DFT (PBEsol) gives Pb4P [I4/mmm] a formation energy of 0.08 eV/atom.
DFT (PBEsol) predicts that TaNb₂Se₆ [No. 12] (remark: doubtful: it includes the strain energy of another functional's geometry) has a formation energy of -0.84 eV/atom.
LAK gives PbCdO2 [P4/nmm] (remark: doubtful: it includes the strain energy of another functional's geometry) a formation energy of -1.26 eV/atom.
DFT (PBE) predicts that Ir₂NiAgAl₈ [No. 21] has a formation energy of -0.42 eV/atom.
DFT (PBE) gives ordered W₀.₅Mo₀.₅O₃ [No. 123] a formation energy of -1.99 eV/atom.
DFT (r2SCAN) predicts that Cd4HgSe5 [P63mc] has a formation energy of -0.65 eV/atom.
SevenNet-l3i5 (machine-learned potential) gives Ag2Cu2OS [Cmm2] (remark: doubtful: it relaxed to a cell whose proportions differ from the given one's by over 8%) a formation energy of -0.13 eV/atom.
MACE-MPA-0 (machine-learned potential) predicts that ScGa₂AlO₆ [No. 146] has a formation energy of -2.67 eV/atom.